When MnHf3N4 (I4/mmm) is calculated with DFT (r2SCAN), the density of states at the Fermi level is 0.21 per eV per atom.